{"formula": "surface reaction CH₃CH₂C(O)CHCHCHCHCH(ads) + O(ads) → CH₃CH₂C(O)CHCHCCHCH(ads) + OH(ads) on Mo(110)", "xc": "harmonic transition-state theory on optB88-vdW//rev-vdW-DF2", "remark": "the same calculation in rev-vdW-DF2 missed its lab check on barriers", "base-10 logarithm of the per-site forward rate constant in s⁻¹ at 200 °C and unit coverages": -1.3, "base-10 logarithm of the per-site forward rate constant in s⁻¹ at 300 °C and unit coverages": 1.2, "base-10 logarithm of the per-site forward rate constant in s⁻¹ at 400 °C and unit coverages": 3.0, "log10 of the reverse rate constant in s⁻¹ at 300 °C, per site at unit coverages": 6.6}
{"formula": "NiAl", "sg": "Pm-3m", "case": "free-standing 3.04 nm thick (110) film, 15 atomic layers, with 8.6 H atoms/nm² adsorbed in an ordered layer on the top face", "xc": "PBEsol on rescaled r²SCAN geometries", "remark": "this method missed its lab check on elements' work functions", "work function Φ averaged over both faces [eV]": 4.62}
{"formula": "the intermediate in the aqueous cleavage of the Si-O bond of Si(OSiH3)2(OH)-OSiH3 (a cluster model of SiO2) by water (helped by NH3)", "case": "3 further explicit waters, etchant at 1 mol/L, associative path; at this point: adduct", "xc": "B3LYP-D4/C-PCM", "Si–O distance to the leaving group [Å]": 1.806}
{"formula": "the aqueous cleavage of the Si-H bond of Si(NH2)3-H (a cluster model of hydrogen-rich nitride or polysilazane) by water", "case": "3 further explicit waters, in pure water, associative path", "xc": "ωB97M-V/SMD//B3LYP-D4", "remark": "this method missed its lab check", "Gibbs free energy change ΔG from the free reactants to the 3rd intermediate (bond broken, central atom bearing a new group) at 25 °C [kJ mol⁻¹]": -6.4, "Gibbs free energy of the fourth transition state (H transfer) relative to the separated reactants at 25 °C [kJ mol⁻¹]": -1.4, "product-complex free energy at 25 °C, referenced to the free reactants [kJ mol⁻¹]": -102.5}
{"formula": "amorphous Si₃N₄ with 4.3×10¹⁴ cm⁻² NH₂ and 4.3×10¹⁴ cm⁻² NH", "case": "HfCl4 adsorbed on a full inhibitor layer of benzenethiol (bound by PhSH + NH2* → C6H5S* + NH3; 3.4 per nm²), less one molecule per cell,, supercell area of 1.16 nm²", "xc": "optB88-vdW//r²SCAN+rVV10", "remark": "not checked against measurements; one patch of a glass that a learned potential made; the slab has a lower form", "adsorption energy of the intact molecule, negative when bound [eV]": -1.38}
{"formula": "rutile (TiO₂)", "case": "Ir_Ti center", "xc": "DD-RSH-CAM", "shortest Ir–O bond length, q = +3 [Å]": 1.88, "Ir off-site displacement, q = +3 [Å]": 0.08, "shortest Ir–O bond length, q = +2 [Å]": 1.88, "Ir off-site displacement, q = +2 [Å]": 0.00, "shortest Ir–O bond length, q = +1 [Å]": 1.91, "Ir off-site displacement, q = +1 [Å]": 0.01}
{"formula": "gas-phase dissociative electron attachment e⁻ + Si(iBu)F2 → Si(iBu)F⁻ + F", "xc": "CCSD(T)//ωB97X-D3(BJ)", "remark": "not checked against measurements", "Eth (thermochemical, 0 K) [eV]": 4.70}
{"formula": "the reactant complex of the gas-phase protolysis NbCl5 + HN(CH3)2 → Nb(N(CH3)2)Cl4 + HCl", "case": "singlet", "xc": "r²SCAN-D4//ωB97X-D3(BJ)", "remark": "not checked against measurements", "enthalpy minus the summed enthalpies of the isolated reactants, all at 298 K [kJ mol⁻¹]": -113.3}
{"formula": "Si(100)-(2×1), with one H on each dimer atom, carrying the product of Mo(CO)6 → Mo(CO)5* + CO", "case": "reaction Mo(CO)5* + H2 → Mo(CO)4(H2)* + CO, lateral cell area 1.18 nm², under 10 Pa of gas", "xc": "transition-state theory on rev-vdW-DF2//r²SCAN+rVV10", "remark": "not checked against measurements; a lower path may exist; the ligand could probably leave far faster unaided", "Arrhenius activation energy of the reaction from the adsorbed state at 250 °C [eV]": 1.56, "log10 of the first-order rate constant for reaction of the adsorbed species, in s⁻¹, at 250 °C": -2.9, "log10(k_−1/s⁻¹) for the reverse step at 250 °C": 8.2, "log10 of the fraction of impinging molecules that react at 250 °C": -15.1}
{"formula": "layered hexagonal GaN doped with 41.7 cat% Sc, held flat", "case": "pinned to the wurtzite polymorph's (0001) surface mesh, biaxial in-plane strain of 0%, cation disorder from a single Ga₂₈Sc₂₀N₄₈ SQS", "xc": "r²SCAN+rVV10", "effective coordination number of gallium": 3.2, "mean bond length around Ga [Å]": 1.884, "effective coordination number of scandium": 4.1, "mean bond length around Sc [Å]": 2.053, "effective coordination number of nitrogen": 3.4, "mean bond length around N [Å]": 1.942}
{"formula": "gas-phase reaction SnMe3(OEt) → SnMe3 + OEt", "xc": "a collision-limit estimate on PBE0-D3(BJ)", "remark": "not checked against measurements", "common logarithm of an upper bound on the high-pressure-limit rate constant in s⁻¹ at 200 °C": -16.2, "common logarithm of an upper bound on the high-pressure-limit rate constant in s⁻¹ at 300 °C": -9.9, "common logarithm of an upper bound on the high-pressure-limit rate constant in s⁻¹ at 400 °C": -5.5}
{"formula": "gas-phase dissociation ZrCl2(OEt)⁺ → ZrCl2⁺ + OEt", "xc": "ωB97M-V//ωB97X-D3(BJ)", "remark": "not checked against measurements; a structure keeps a stray imaginary mode", "dissociation energy D_0 [eV]": 5.35}
{"formula": "amorphous In-Ga mixed oxide with a molar In-to-Ga ratio of 1:1", "case": "O atom (bonded to 4 In; 3.09 Å from the defect) at an O vacancy holding one H (charge -1; as H on metal; the missing O was bonded to 3 In and 1 Ga; nearest metals In at 2.0 Å, Ga at 2.1 Å, In at 2.2 Å, In at 2.4 Å and Ga at 3.2 Å)", "xc": "LAK on r²SCAN geometries", "remark": "such values missed their lab check; a learned potential made the glass; it may ionize in a larger cell; metals trap two of the electrons, and in HSE06 such forms are almost never as stable as charge +1", "C_Q (e²qQ/h) of ¹⁷O [MHz]": 4.15}
{"formula": "polar orthorhombic (Pca21) HfO₂ with Sr on 6.25% of the cation sites and compensating vacancies on 3.12% of the O sites", "case": "(001) film, εxx = εyy = -2%, single SQS cell (Hf₃₀Sr₂O₆₂)", "xc": "HSE06 on r²SCAN+rVV10 geometries", "remark": "not checked against measurements", "theoretical VBM–CBM gap (counting any defect levels) [eV]": 5.27}
{"formula": "reaction Ru(cymene)(tmm)(g) + 4 H2(g) → Ru(s) + 7 C2H4(g)", "case": "cymene: p-cymene, tmm: trimethylenemethane", "xc": "RPBE//rev-vdW-DF2", "remark": "this method missed its lab check, putting depositions too far uphill", "ΔEel for the reaction [eV]": 0.59, "ΔG_rxn (200 °C, each gas at 1 bar) [eV]": -1.46, "ΔG_rxn (300 °C, each gas at 1 bar) [eV]": -1.94, "ΔG_rxn (400 °C, each gas at 1 bar) [eV]": -2.41}
{"formula": "ScCu2Si2", "sg": "I4/mmm", "case": "r2SCAN structure", "xc": "PBEsol", "ballistic-limit conductance per cross-sectional area, current crossing the (001) plane [×10¹⁵ S/m²]": 0.394, "ballistic-limit conductance per cross-sectional area, current crossing the (100) plane [×10¹⁵ S/m²]": 0.419, "ballistic-limit conductance per cross-sectional area, current crossing the (110) plane [×10¹⁵ S/m²]": 0.404, "ballistic-limit conductance per cross-sectional area, current crossing the (101) plane [×10¹⁵ S/m²]": 0.420, "ballistic-limit conductance per cross-sectional area, current crossing the (111) plane [×10¹⁵ S/m²]": 0.403}
{"formula": "zinc-blende GaAs", "sg": "F4̄3m", "case": "Ruᵢ center", "xc": "r2SCAN", "Bader charge of the Ru atom in charge state +2 [e]": 0.09, "Bader charge of the Ru atom in charge state +1 [e]": 0.01, "Bader charge of the Ru atom in charge state 0 [e]": -0.06}
{"formula": "the reaction CH3CNHCH3* → CH3CNHCH2* + H* on Rh(111)", "xc": "r²SCAN+rVV10//rev-vdW-DF2", "remark": "not checked against measurements; the slab's lower magnetic state isn't used", "ΔEr (each adsorbed species calculated separately) [eV]": -0.05}
{"formula": "Cd-doped m-ZrO₂ (P21/c), 9.38 cat% Cd, with 4.69% compensating O vacancies", "case": "σ = 0, single SQS configuration, Zr₂₉Cd₃O₆₁", "xc": "HSE06 on r²SCAN+rVV10 geometries", "remark": "not checked against measurements; the polar phase is strongly distorted", "shift of the highest occupied level from its position in the polar Pca2_1 phase, using anion alignment [eV]": -0.08, "conduction band edge relative to that of the polar Pca21 phase, with levels aligned at the anions [eV]": -0.32}
{"formula": "bare monoclinic ZrO2(-111)", "case": "B atom (in B2H6; bonded to 3 H, and to O of the surface) of reacted B2H6 (rearranged), coverage 0.75 per nm²", "xc": "HSE06 ΔSCF on r²SCAN+rVV10 geometries", "remark": "its lab check passed, but had no case like this; other products may be lower", "B 1s BE (vs. E_vac of the adsorbate-free surface, one-point calibration to experiment) [eV]": 195.39}
{"formula": "amorphous ZrO₂ on an amorphous Al₂O₃ substrate", "case": "Al atom (bonded to 4 O at 1.71 to 1.85 Å; 2.7 Å from the defect's centre; 4.4 Å into the amorphous Al2O3 from the interface) at an O vacancy (charge +2; 5.2 Å into the amorphous Al2O3 from the interface) in a stack", "xc": "PBEsol ΔSCF on HSE06 geometries", "remark": "atoms' shifts narrowly missed their lab check; one small model of the interface; includes a wider rearrangement of the stack; the frozen core made Al's shifts 12% off in test molecules", "core-level shift (CLS) of Al 2p from its mean binding energy inside the pristine (defect-free) amorphous Al₂O₃ [eV]": 1.17, "Al 2p core-level shift in the initial-state approximation, relative to the average for atoms inside the amorphous Al₂O₃ in the absence of the defect [eV]": 1.19, "screening contribution to the Al 2p binding-energy shift with respect to the average inside the a-Al₂O₃ without the defect [eV]": -0.02}
{"formula": "TiSi2", "sg": "Fddd", "case": "free-standing 1.49 nm thick (001) film, with a the shortest axis and c the longest, 7 atomic layers, 300 K, current along [1-10]", "xc": "PBEsol on rescaled r²SCAN geometries", "remark": "not checked against measurements", "ballistic electrical conductance per unit transverse length [G₀/nm]": 6.98, "area-specific ballistic conductance G_bal/A [×10¹⁵ S/m²]": 0.364, "bulk-normalized ballistic conductance per area": 0.583, "electrical conductivity normalized to the bulk value for the same constant relaxation time": 0.358}
{"formula": "beta-Ga₂O₃", "sg": "C2/m", "case": "Br_O center, 4i Wyckoff site, 3 Ga neighbours, mean distance 1.91 Å, chemical potentials set to the elemental phases", "xc": "HSE06", "remark": "not checked against measurements", "defect formation energy with EF halfway between the VBM and CBM [eV]": 3.03, "favored charge state for the Fermi level at the gap center [e]": 1, "defect formation energy of the +2 charge state for EF at the valence band edge [eV]": 0.85, "defect formation energy of the +1 charge state for EF at the valence band edge [eV]": 0.92}
{"formula": "amorphous mixed oxide of indium, gallium and zinc in the atomic proportions 10:1:1", "case": "O atom (bonded to 4 In; 3.98 Å from the defect) at interstitial H (charge -1; as H on metal; nearest metals In at 1.9 Å, In at 2.2 Å, In at 2.5 Å, In at 3.4 Å and In at 3.6 Å)", "xc": "r2SCAN", "remark": "not checked against measurements; a learned potential made the glass; usually not the lowest form at this charge; includes a lasting rearrangement of the glass; without the cell's charged background, about 0.2 eV higher per unit of positive charge; with the core hole its sign may differ", "initial-state O 1s binding energy relative to the average for oxygen in the defect-free film [eV]": 0.02, "initial-state oxygen 1s core-electron binding energy minus that of the same atom without the defect [eV]": 0.07}